Calculated properties

1. TiNi4Au [F-43m]: DFT-PBEsol volume per atom 12.1 Å^3/atom
2. Mg3Al3Sb3SO2 [Cm]: hybrid DFT (HSE06) volume per atom 22.2 Å^3/atom